DFT results

r2SCAN meta-GGA predicts that ErAuAl (Pnma) has a ρλ along the worst axis of 28.8 ×10⁻¹⁶ Ω m². r²SCAN+rVV10 predicts that NaRbB2Br8 (#148) has an average Rb Bader charge of 0.87 e, an average Na Bader charge of 0.88 e, an average B Bader charge of 1.52 e and an average Br Bader charge of -0.60 e.